Hf₂CS MAX phase / r2SCAN / volumetric mass density 11.22 g cm⁻³ / signed distance to the hull of all other phases (positive above) -46 meV per atom / atomisation energy per atom 7.36 eV atom⁻¹ / total DOS at the Fermi energy 0.14 per eV per atom
Cu₂ZnSiSeS₃ in Cm / r2SCAN / volumetric mass density 4.41 g cm⁻³ / signed distance to the hull of all other phases (positive above) 10 meV per atom / atomisation energy per atom 3.79 eV atom⁻¹
body-centered cubic Ta / r2SCAN / volumetric mass density 16.65 g cm⁻³ / signed distance to the hull of all other phases (positive above) 9 meV per atom / atomisation energy per atom 7.96 eV atom⁻¹ / total DOS at the Fermi energy 1.23 per eV per atom [experiment: density 16.6 g/cm³ (at STP), cohesive energy 186.8 kcal/mol (298 K)]
SmBiTe3 in R3m / r2SCAN+D4 / volumetric mass density 6.90 g cm⁻³ / signed distance to the hull of all other phases (positive above) 35 meV per atom
Mg₂CdS₃ in Cmc2₁ / r2SCAN+rVV10 / volumetric mass density 3.06 g cm⁻³ / signed distance to the hull of all other phases (positive above) 33 meV per atom / atomisation energy per atom 3.73 eV atom⁻¹
K2AgTaS4 in Fddd / r2SCAN+rVV10 / volumetric mass density 3.81 g cm⁻³ / signed distance to the hull of all other phases (positive above) -4 meV per atom / atomisation energy per atom 4.39 eV atom⁻¹
Ti₃VC₃N in R3m / r2SCAN / volumetric mass density 5.27 g cm⁻³ / signed distance to the hull of all other phases (positive above) 23 meV per atom / atomisation energy per atom 6.92 eV atom⁻¹ / total DOS at the Fermi energy 0.31 per eV per atom
CaCuAs in P6₃/mmc / r2SCAN / volumetric mass density 4.99 g cm⁻³ / signed distance to the hull of all other phases (positive above) -92 meV per atom / atomisation energy per atom 3.90 eV atom⁻¹